Compound & Symmetry & Case & Theory & Remark & Result \\
\hline
aluminum fluoride & - & primary Al recoil, α-AlF$_{3}$, CN = 6 (F), 176 atoms, 0 K, knock-on ~3° from [11$\bar{2}$0], 38° from the closest bond, miss distance 0.2 Å to the Al atom 4.8 Å in front, one MD run with 61.6 eV PKA energy & r2SCAN molecular dynamics & - & time of the highest potential energy 76.3 fs; distance of the struck atom from its site (at the highest potential energy) 2.84 Å; closest Al-Al approach in the cell 2.04 Å; closest Al-F approach in the cell 1.11 Å; closest F-F approach in the cell 1.45 Å \\
boron nitride & - & primary B recoil, hexagonal BN structure, atom with 3 N neighbours, 192 atoms at 0 K, lattice from r2SCAN+rVV10, recoil direction [-0.54 -0.46 1 0.4] (43° from a bond), passing 0.8 Å from the B atom 5.0 Å along the path, one run with a 32.6 eV recoil & r2SCAN molecular dynamics & - & time of the highest potential energy 53.3 fs; distance of the struck atom from its site (at the highest potential energy) 4.20 Å; closest B-B approach in the cell 1.27 Å; closest B-N approach in the cell 1.10 Å; closest N-N approach in the cell 2.18 Å \\
antimony telluride & - & primary Sb recoil, tetradymite structure, 6-fold coordinated by Te, 140-atom supercell at 0 K, r2SCAN+rVV10 lattice constants, recoil ~3° from [11$\bar{2}$0] and 43° from a bond direction, impact parameter 0.2 Å with the Sb atom 4.3 Å ahead, single trajectory at 7.57 eV recoil energy & r2SCAN molecular dynamics & - & time of the highest potential energy 265.3 fs; distance of the struck atom from its site (at the highest potential energy) 2.42 Å; closest Sb-Sb approach in the cell 2.75 Å; closest Sb-Te approach in the cell 2.41 Å; closest Te-Te approach in the cell 2.60 Å \\
gallium antimonide & F$\bar{4}$3m & primary Ga recoil, individual trajectory, 144-atom cell, T = 0 K, struck atom bound to 4 Sb atoms and given 14.3 eV of kinetic energy, directed about 3° from [111] and 3° from the direction of a bonding partner, Sb atom 2.6 Å forward along the recoil axis at a lateral offset of 0.1 Å & r2SCAN molecular dynamics & the pseudopotentials are a few % off in the closest collision & time of the highest potential energy 238.4 fs; distance of the struck atom from its site (at the highest potential energy) 2.53 Å; closest Ga-Ga approach in the cell 2.50 Å; closest Ga-Sb approach in the cell 1.75 Å; closest Sb-Sb approach in the cell 2.71 Å \\
tungsten diselenide & - & primary Se recoil, 2H, bonded to 3 W, 150-atom periodic cell, 0 K, lattice optimised with r2SCAN+rVV10, PKA direction about 3° off a bond, pointed at that neighbour, 3° from the closest bond, 46° off the c axis, path 0.1 Å from the W atom lying 2.5 Å ahead, E$_{R}$ = 35.7 eV (single run) & r2SCAN molecular dynamics & - & time of the highest potential energy 130.8 fs; distance of the struck atom from its site (at the highest potential energy) 2.36 Å; closest Se-Se approach in the cell 1.98 Å; closest Se-W approach in the cell 1.53 Å; closest W-W approach in the cell 2.23 Å \\
Si2N2O & - & recoiling O atom, sinoite structure, axes c < b < a, bonded to 2 Si, 200-atom cell at 0 K, kicked along [-0.15 1 0.99], 64° from pointing at a bonded neighbour, on a line that passes 0.7 Å from the O atom 3.3 Å ahead, one trajectory after a recoil of 15.7 eV & r2SCAN molecular dynamics & - & time of the highest potential energy 66.4 fs; distance of the struck atom from its site (at the highest potential energy) 3.41 Å; closest N-N approach in the cell 2.59 Å; closest N-O approach in the cell 2.21 Å; closest N-Si approach in the cell 1.61 Å; closest O-O approach in the cell 1.29 Å \\